Simulation summary

Calculations on the etch step *AsH + HF(g) → F (on 1 Ga) + *AsH-H (HF splitting its H-F bond) on GaAs(110), with one OH on each top Ga and one H on each top As (1.35 nm² slab cell) with transition-state theory on rev-vdW-DF2//r²SCAN+rVV10 (remark: not checked against measurements; a higher saddle may lie on the way; the surface is metastable, as it has a lower form) yield a log10(rate/s⁻¹) per free site, from the gas at 1 Torr and 250 °C of -5.9, a log10(rate/s⁻¹) per free site, from the gas at 1 Torr and 600 °C of -2.7, a log10 k_ads→TS (s⁻¹) at 25 °C, adsorbed state as reactant of -15.2, a log10 k_ads→TS (s⁻¹) at 250 °C, adsorbed state as reactant of -3.4 and a log10 k_ads→TS (s⁻¹) at 600 °C, adsorbed state as reactant of 2.8. Calculations on an In atom (bonded to 5 O at 2.04 to 2.26 Å) in amorphous In-Ga-Zn oxide (In:Ga:Zn = 2:1:2) (defect-free, quenched sample 3) with DFT-r2SCAN (remark: such values missed their lab check, which had only other elements; a learned potential made the glass) yield a ¹¹⁵In quadrupolar coupling constant C_Q of 301 MHz and an EFG asymmetry parameter η of 0.73. Calculations on H⁺ release by C6H14NO4⁺ in water to form its conjugate base C6H13NO4 (ligand, in any protonation state: bicinate) with r²SCAN-D4/SMD//B3LYP-D4 with 12 explicit outer waters (remark: the method's mean absolute error on like measurements is 2.0 log units) yield a −log₁₀ Ka (T = 25 °C) of -1.9. With HSE06 (partly with r²SCAN force constants) + T-matrix and Boltzmann transport, we obtain for boron on the nitrogen site in wurtzite AlN (charge state -2, free-carrier scattering neglected, defect concentration 1 × 10²⁰ cm⁻³, T = 300 K, RTA) (remark: the same calculation in r2SCAN missed its lab check on dopants that give free carriers; the defect's scattering is probably a little low; the change in the bonds probably reaches beyond the atoms calculated) a frequency below which phonons carry 50% of the heat of 3.7 THz and a MFP below which phonons contribute 50% of the lattice thermal conductivity of 380 nm.